r²SCAN+rVV10 gives the (001) surface of Pt4Au5 (I4/mmm) a γ$_{surf}$ of 1.35 J m-2.
phonons alone in PBEsol, at 300 K gives V$_{6}$GaC$_{4}$ (Cmcm, #63) an electron mean free path at 300 K of 4.2 nm.
r2SCAN predicts that cubic double perovskite barium zinc tungstate (temperature: 300) has a κ$_{ph}$ ∥ c (300 K, BTE, r2SCAN) of 4.70 W/(m K).
a photodiode's simulation (drift-diffusion from r²SCAN and HSE06, with an input set by hand) gives dilithium metasilicate (Li$_{2}$SiO$_{3}$) (Cmc2$_{1}$, #36) (wavelength: 193, thickness: 2000, diameter: 50, bias: 3, gap: HSE06, bands: semilocal, hole mobility: 1) (remark: with an input set by hand; for evenly absorbed light, since the calculation absorbs none) a photodetector bandwidth of 0.15 GHz and a photodiode saturation current density of 24.5 A/cm².
r2SCAN predicts that the (110) surface plane of Ti$_{3}$Al$_{3}$C (Fd-3m, #227) has a γ$_{surf}$ of 1.90 J m-2.
HSE06 predicts that ordered Mg$_{0.75}$Zn$_{0.25}$O (Pm-3m, #221) has a calculated direct band gap of 5.33 eV.
r²SCAN+U gives Li$_{2}$CoO$_{2}$F (P-3m1, #164) a magnetic moment of 0.00 μB per atom.
r2SCAN gives TaFeB (P-62m) an E$_{f}$ of -0.57 eV per atom.
perturbation theory (r²SCAN) gives α-germanium(II) selenide (Pnma, #62) a clamped-ion permittivity ε$_{∞}$ used for AMSET transport calculations of 12.7.
Boltzmann equation in r²SCAN+U, with Sr's mass set to 24.3 gives SrV2O5 (Pmmn) (temperature: 300, mass of: Sr, mass: 24.3) an average phonon linewidth-to-frequency ratio at 300 K from the r2SCAN+U Boltzmann transport equation with the mass of one element modified of 1.33 %, a fraction of κ$_{L}$ due to wave-like tunneling at 300 K from the r2SCAN+U Boltzmann transport equation with one element's atomic mass altered of 3.51 %, a four-phonon scattering fraction for heat-carrying phonons at 300 K (BTE, r2SCAN+U, one element's mass changed) of 5.3 % and a κ-weighted median phonon MFP at 300 K with mass substitution on one element (Boltzmann transport, r2SCAN with Hubbard U) of 26.8 nm.
DD-RSH-CAM with spin-orbit coupling gives calcium lanthanum sulphide (CaLa$_{2}$S$_{4}$) (I-42d, #122) a calculated smallest vertical gap relative to the band gap E$_{g}$, both from DD-RSH-CAM of 0.00 eV.
r2SCAN predicts that Hf$_{2}$CN (R-3m, #166) has a bandwidth of hyperbolic dispersion of 0.00 eV, a CIELAB chroma C*$_{ab}$ of 33, a CIELAB L* of 64, a redness (a*) of 20, a color coordinate b* of 27 and a lowest principal plasma energy of 6.72 eV.